{"compound": "clean (0001) facet of Ru", "system": "reaction Ru(EtCp)2 → C14H17Ru* + H* (by C-H scission; Ru(EtCp)2 = bis(ethylcyclopentadienyl)ruthenium) at a full inhibitor layer of aniline (bound by aniline → C6H6N* + ½ H2; 1.9 per nm²), surface cell area 1.57 nm²", "method": "r2SCAN+rVV10", "Bader charge of the reacting Ru atom at the transition state [e]": 0.06, "Bader charge of the reacting C atom at the transition state [e]": -0.27, "Bader charge of the reacting H atom at the transition state [e]": 0.01}